According to PET-OMAD-S (machine-learned potential), La5Pt2 (C2/c) has a G_H of 14.45 GPa, a Hill-averaged Young's modulus of 39.71 GPa, a polycrystalline Poisson's ratio ν (Hill average) of 0.374, a polycrystalline longitudinal elastic wave velocity v_l of 2.823 km/s, a transverse elastic wave velocity in the polycrystal of 1.266 km/s and a Debye temperature from elastic constants of 139.1 K.

According to MACE-MPA-0 (machine-learned potential), ScCu3Ga2 (No. 194) has a G_H of 35.56 GPa, a Hill-averaged Young's modulus of 95.47 GPa, a C11 of 175.6 GPa, a C12 of 87.96 GPa, a C13 of 61.03 GPa and a C33 of 147.5 GPa.